Computed values

Crystal, Symmetry, Method, Remark, Result
HgSiN2, Pna21, a search for surface states (r²SCAN), -, computed reach of empty surface states into the gap 0.00 eV; computed reach of filled surface states into the gap 0.03 eV; computed part of the gap that surface states fill 0.03 eV
monoclinic Cu2MgSiSe2S2, No. 5, a search for surface states (r²SCAN), -, computed reach of empty surface states into the gap 0.00 eV; computed reach of filled surface states into the gap 0.00 eV; computed part of the gap that surface states fill 0.00 eV
orthorhombic HgZn2Se2S, No. 36, a search for surface states (r²SCAN+rVV10), may differ on a face or cut of like energy, computed reach of empty surface states into the gap 0.00 eV; computed reach of filled surface states into the gap 0.00 eV; computed part of the gap that surface states fill 0.00 eV
CdAs2, I4122, a search for surface states (r²SCAN), may differ on a face or cut of like energy, computed reach of empty surface states into the gap 0.00 eV; computed reach of filled surface states into the gap 0.03 eV; computed part of the gap that surface states fill 0.03 eV
chalcopyrite CdSiAs2, I-42d, a search for surface states (r²SCAN), may differ on a face or cut of like energy, computed reach of empty surface states into the gap 0.22 eV; computed reach of filled surface states into the gap 0.00 eV; computed part of the gap that surface states fill 0.22 eV
rhombohedral HoSc(BO3)2, No. 148, a search for surface states (r²SCAN), may differ on a face or cut of like energy; 4f levels left out, computed reach of empty surface states into the gap 0.00 eV; computed reach of filled surface states into the gap 0.52 eV; computed part of the gap that surface states fill 0.52 eV
BiAsO4, I41/a, a search for surface states (r²SCAN), may differ on a face or cut of like energy, computed reach of empty surface states into the gap 0.00 eV; computed reach of filled surface states into the gap 0.00 eV; computed part of the gap that surface states fill 0.00 eV
monoclinic ordered ZnSiAs0.5P1.5, No. 5, a search for surface states (r²SCAN), may differ on a face or cut of like energy, computed reach of empty surface states into the gap 0.59 eV; computed reach of filled surface states into the gap 0.00 eV; computed part of the gap that surface states fill 0.59 eV
cadmium tin phosphide chalcopyrite, -, a search for surface states (r²SCAN+rVV10), may differ on a face or cut of like energy, computed reach of empty surface states into the gap 0.00 eV; computed reach of filled surface states into the gap 0.00 eV; computed part of the gap that surface states fill 0.00 eV
Ag2CdGeTe2S2, C2, a search for surface states (r²SCAN), "a narrow gap among heavy atoms, without spin-orbit coupling", computed reach of empty surface states into the gap 0.00 eV; computed reach of filled surface states into the gap 0.00 eV; computed part of the gap that surface states fill 0.00 eV
Al2GeTe, I-42d, a search for surface states (r²SCAN), may differ on a face or cut of like energy, computed reach of empty surface states into the gap 0.49 eV; computed reach of filled surface states into the gap 0.01 eV; computed part of the gap that surface states fill 0.49 eV
orthorhombic ordered Sc0.5Al0.5N, No. 26, a search for surface states (r²SCAN), may differ on a face or cut of like energy, computed reach of empty surface states into the gap 0.86 eV; computed reach of filled surface states into the gap 0.14 eV; computed part of the gap that surface states fill 1.00 eV
Er3Cu3Sb4, I-43d, a search for surface states (r²SCAN), "may differ on a face or cut of like energy; a narrow gap among heavy atoms, without spin-orbit coupling; 4f levels left out", computed reach of empty surface states into the gap 0.00 eV; computed reach of filled surface states into the gap 0.40 eV; computed part of the gap that surface states fill 0.40 eV
TlAsO3, R-3, a search for surface states (r²SCAN), -, computed reach of empty surface states into the gap 0.00 eV; computed reach of filled surface states into the gap 0.00 eV; computed part of the gap that surface states fill 0.00 eV
orthorhombic CdSiN2, No. 33, a search for surface states (r²SCAN+rVV10), -, computed reach of empty surface states into the gap 0.16 eV; computed reach of filled surface states into the gap 0.31 eV; computed part of the gap that surface states fill 0.47 eV
rhombohedral ZnInPTe, No. 160, a search for surface states (r²SCAN+rVV10), -, computed reach of empty surface states into the gap 0.00 eV; computed reach of filled surface states into the gap 0.02 eV; computed part of the gap that surface states fill 0.02 eV
monoclinic Ag2HgSnTe2Se2, No. 5, a search for surface states (r²SCAN+rVV10), "a narrow gap among heavy atoms, without spin-orbit coupling", computed reach of empty surface states into the gap 0.00 eV; computed reach of filled surface states into the gap 0.00 eV; computed part of the gap that surface states fill 0.00 eV
Ga3AlN4, Pm, a search for surface states (r²SCAN), -, computed reach of empty surface states into the gap 0.31 eV; computed reach of filled surface states into the gap 0.18 eV; computed part of the gap that surface states fill 0.49 eV
rhombohedral CdGaSbTe, No. 160, a search for surface states (r²SCAN), -, computed reach of empty surface states into the gap 0.00 eV; computed reach of filled surface states into the gap 0.00 eV; computed part of the gap that surface states fill 0.00 eV
monoclinic Ag2HgSiTe3Se, No. 8, a search for surface states (r²SCAN+rVV10), "may differ on a face or cut of like energy; a learned potential puts a cut that couldn't be used 0.05 J/m² lower; a narrow gap among heavy atoms, without spin-orbit coupling", computed reach of empty surface states into the gap 0.00 eV; computed reach of filled surface states into the gap 0.00 eV; computed part of the gap that surface states fill 0.00 eV
cubic ordered In0.75Al0.25Sb, No. 215, a search for surface states (r²SCAN+rVV10), -, computed reach of empty surface states into the gap 0.00 eV; computed reach of filled surface states into the gap 0.00 eV; computed part of the gap that surface states fill 0.00 eV
sillenite Bi12GeO20, -, a search for surface states (r²SCAN), may differ on a face or cut of like energy, computed reach of empty surface states into the gap 0.01 eV; computed reach of filled surface states into the gap 0.13 eV; computed part of the gap that surface states fill 0.14 eV
monoclinic Mg3Al2N4, No. 15, a search for surface states (r²SCAN), -, computed reach of empty surface states into the gap 1.31 eV; computed reach of filled surface states into the gap 0.01 eV; computed part of the gap that surface states fill 1.33 eV
orthorhombic calcium azide, No. 70, a search for surface states (r²SCAN), -, computed reach of empty surface states into the gap 0.00 eV; computed reach of filled surface states into the gap 0.18 eV; computed part of the gap that surface states fill 0.18 eV
tetragonal Ag2ZnSiSe4, No. 82, a search for surface states (r²SCAN), a learned potential puts a cut that couldn't be used 0.12 J/m² lower, computed reach of empty surface states into the gap 0.00 eV; computed reach of filled surface states into the gap 0.00 eV
orthorhombic PbHfS3, No. 62, a search for surface states (r²SCAN+rVV10), -, computed reach of empty surface states into the gap 0.00 eV; computed reach of filled surface states into the gap 0.00 eV; computed part of the gap that surface states fill 0.00 eV
tetragonal ZnBeO2, No. 122, a search for surface states (r²SCAN), may differ on a face or cut of like energy, computed reach of empty surface states into the gap 0.00 eV; computed reach of filled surface states into the gap 0.10 eV; computed part of the gap that surface states fill 0.10 eV
trigonal Sc2In4O9, No. 165, a search for surface states (r²SCAN), may differ on a face or cut of like energy, computed reach of empty surface states into the gap 0.11 eV; computed reach of filled surface states into the gap 0.23 eV; computed part of the gap that surface states fill 0.33 eV
monoclinic GaAl2As3, No. 9, a search for surface states (r²SCAN), may differ on a face or cut of like energy, computed reach of empty surface states into the gap 0.54 eV; computed reach of filled surface states into the gap 0.00 eV; computed part of the gap that surface states fill 0.54 eV
Cu2SiTe2Se, Cmc21, a search for surface states (r²SCAN+rVV10), -, computed reach of empty surface states into the gap 0.00 eV; computed reach of filled surface states into the gap 0.00 eV; computed part of the gap that surface states fill 0.00 eV
rutile tin dioxide, No. 136, a search for surface states (r²SCAN), may differ on a face or cut of like energy, computed reach of empty surface states into the gap 0.00 eV; computed reach of filled surface states into the gap 0.56 eV; computed part of the gap that surface states fill 0.56 eV
orthorhombic Mg2TaN3, No. 36, a search for surface states (r²SCAN), -, computed reach of empty surface states into the gap 0.08 eV; computed reach of filled surface states into the gap 0.06 eV; computed part of the gap that surface states fill 0.14 eV